Simulation summary

With PBEsol, we obtain for Fe₂As₂O₇ [P2₁/c] (on the lattice of Fe2P2O7) an electronic density of states near the Fermi level (within about 0.4 eV) of 0.566 states/eV per atom, a near-E_F spin polarization of -97.71 % and a largest on-site spin moment of 3.410 Bohr magnetons.
With PBEsol, we obtain for Zr8C4N [P-4m2] an electronic density of states near the Fermi level (within about 0.4 eV) of 0.503 states/eV per atom.
With PBEsol, we obtain for PtPd2Cu9 [I4/mmm] (I4/mmm order with 56% unlike pairs) an electronic density of states near the Fermi level (within about 0.4 eV) of 0.405 states/eV per atom and an E − E(P4/mmm ordering) of -1.555 meV/atom.
With LAK, we obtain for Mo₂InGaO₈ [Imm2] (at 2.5 GPa) an electronic density of states near the Fermi level (within about 0.4 eV) of 0.203 states/eV per atom, a near-E_F spin polarization of 92.34 % and a largest on-site spin moment of 1.279 Bohr magnetons.
With MS1, we obtain for Cr₄GaTe₄Se₄ [F4̄3m] (remark: doubtful: a missing or small moment may come from starting with too little spin, or none) an electronic density of states near the Fermi level (within about 0.4 eV) of 0.744 states/eV per atom.
Calculations on PbGe₁₁Si₂ [R3m] with GFN1-xTB (tight binding) yield an electronic density of states near the Fermi level (within about 0.4 eV) of 0.111 states/eV per atom.
Calculations on Al₃Se₂S [C2/m] (Immm order) with PBEsol yield an electronic density of states near the Fermi level (within about 0.4 eV) of 0.398 states/eV per atom.
Calculations on Ti2Cr6C4AsP3 [Cm] (on the lattice of Ti2V6C4AsP3) with HSE06 yield an electronic density of states near the Fermi level (within about 0.4 eV) of 0.326 states/eV per atom, a near-E_F spin polarization of -5.93 % and a largest on-site spin moment of 2.551 Bohr magnetons.